First-principles data

We ran DFT-r2SCAN on Fe3Al2B2 in Cmmm and found that its bulk modulus is 174 GPa.
We ran r2SCAN+rVV10 on Mg11HgAs8 in C2 and found that its net magnetic moment is 0.00 μB per atom.
When HgBeTe₂ in I4̄2d is calculated with DFT-r2SCAN, the electronic permittivity by r2SCAN is 9.48.
When Ge4CO6 in F-43m is calculated with TASK, the computed excess of the least direct gap over the band gap in TASK is 0.00 eV.
We ran DFT-r2SCAN on the (100) surface plane of TiNbO₄ in I4̄m2 and found that its surface energy is 0.84 J/m².
When Ni₄O₃(O₂) in R3̄m is calculated with r2SCAN+U, the shear modulus is 93 GPa and the Young's modulus is 242 GPa.
When ordered W₀.₇₅Mo₀.₂₅Se₂ in P6̄m2 is calculated with r2SCAN+rVV10, the lowest optical vibration at Γ is 15 cm⁻¹, the highest vibration at Γ, with the longitudinal shift is 355 cm⁻¹ and the largest principal static permittivity is 15.0.
We ran HSE06 with independent particles, at long wavelengths on wurtzite zinc selenide in P6₃mc (wavelength: 248) and found that its long-wave refractive index by independent particles on HSE06's bands is 2.39 and its long-wave birefringence by independent particles on HSE06's bands is 0.017. When ZnSe (F-43m) is measured, the refractive index is 2.61 (at 600 nm).
When PdBi in Cmcm is calculated with r2SCAN+rVV10, the bulk modulus is 107 GPa.
When Pb₄MgSeS₄ in C2/m is calculated with r2SCAN+rVV10, the bulk modulus is 54 GPa.
When orthorhombic Ni₄B₃ is calculated with DFT-r2SCAN, the formation energy is -0.28 eV per atom. In the lab, it shows a formation enthalpy of -179.1 kJ/mol (orthorhombic, 298 K).
When LaRh₂Be₃ in P6/mmm is calculated with DFT (LDA), the shear modulus is 50 GPa and the Young's modulus is 134 GPa.
We ran r2SCANh on MgGaAlGeAs₄ in I4̄ (remark: without LO-TO splitting) and found that its highest zone-center phonon frequency is 346 cm⁻¹.
When Li2SnMoO6 in R3 is calculated with r2SCAN+U, the volume is 10.3 Å³ per atom.
We ran Boltzmann equation in r2SCAN on ZnPt2O3 in I-4m2 (temperature: 300) and found that its mean lattice thermal conductivity at 300 K by the Boltzmann equation in r2SCAN is 35.89 W/(m K), its lattice thermal conductivity in its worst direction at 300 K by the Boltzmann equation in r2SCAN is 16.36 W/(m K), its ratio of the best direction's lattice thermal conductivity to the worst's at 300 K by the Boltzmann equation in r2SCAN is 2.79, its mean width of the phonons, as a share of their frequency, at 300 K by the Boltzmann equation in r2SCAN is 0.47 % and its share of the lattice thermal conductivity that is tunnelling between modes at 300 K by the Boltzmann equation in r2SCAN is 0.30 %.
When BeGe₄O₉ in P2₁/m is calculated with DFT-HSE06, the formation energy is -1.84 eV per atom.
We ran r2SCAN+D4 on 1T-germanium ditelluride in P3̄m1 and found that its transmittance of daylight through a film 10 nm thick is 35 %, its width of the hyperbolic range of photon energy is 0.00 eV, its chroma C* is 3, its lightness L* is 72, its redness a* is -2 and its yellowness b* is 3.
When Ba₅Sn₃ in I4/mcm is calculated with DFT-r2SCAN, the shear modulus is 15 GPa and the Young's modulus is 36 GPa.
When half-Heusler ZrCoAs is calculated with DFT-HSE06, the computed least direct gap is 2.64 eV.
When HfSn2S6 in P-31m is calculated with HSE06+D3, the net magnetic moment is 0.00 μB per atom.
When UNi₃ in P6₃/mmc is calculated with DFT-r2SCAN, the bulk modulus is 165 GPa.
We ran DFT-r2SCAN on TaPd2Pt in I4/mmm and found that its formation energy is -0.59 eV per atom.
We ran the tool for HSE06 with many-body dispersion on tellurantimony (antimony telluride) (scheme: MBD-FI, parts: layers) and found that its exfoliation energy in HSE06 without a dispersion term is -0.4 meV/Å².
When NiAs-type MgS in P63/mmc (wavelength: 193) is calculated with HSE06 with independent particles, at long wavelengths, the long-wave refractive index by independent particles on HSE06's bands is 2.22 and the long-wave birefringence by independent particles on HSE06's bands is 0.020. As measured, MgS (Fm-3m) has a refractive index of 2.271 (at 589 nm, 298 K).